First-principles data

1. BaSr2In (P4mm): r2SCAN meta-GGA Drude plasma frequency 2.28 eV, RMS Fermi velocity 4.34 ×10⁵ m/s, ρ_0λ product 47.1 ×10⁻¹⁶ Ω m², minimum plasma frequency 0.44 eV, largest principal value of ω_p 2.78 eV, figure of merit ρλ along the optimal transport axis 32.0 ×10⁻¹⁶ Ω m²
2. Mg2Ni2Al (C2/c): r2SCAN meta-GGA mean net atomic charge of Mg from Bader analysis 1.56 e, mean net atomic charge of Ni from Bader analysis -2.13 e, mean net atomic charge of Al from Bader analysis 1.14 e